With PBE, we obtain for SiO2 (space group C2/c) (-0.8% biaxial strain in the (010) plane) a strain energy of 0.738 meV/atom and a mean in-plane normal stress in the tension-positive convention of -0.652 GPa.
With LDA, we obtain for cesium auride (space group Pm-3m) (-2.25% uniaxial strain along [111], other dimensions held) a lowest optical phonon frequency at Γ (imaginary shown as negative) of 69.11 cm-1.
Calculations on CuPt-type InGaP2 with GLLB-SC yield a hole effective mass (harmonic mean over directions) of 0.218 m₀.
Calculations on BiGaS3 (space group P21/m) with PBEsol yield a formation energy from the elements of -0.50 eV/atom.